r2SCAN+rVV10 gives a free-standing (101) film of 8 cation layers cut from polar orthorhombic (Pca21) Hf0.5Zr0.5O2 (polar axis c, Hf and Zr in alternate planes, at -3% biaxial strain, bare) (remark: the same calculation in HSE06 missed its lab check; it may have no barrier to the lower form; only metastable; the k-mesh can miss a band edge) an ionisation energy (from the bulk band edge, polarization's positive face) of 5.54 eV and an ionisation energy (from the bulk band edge, polarization's negative face) of 8.03 eV.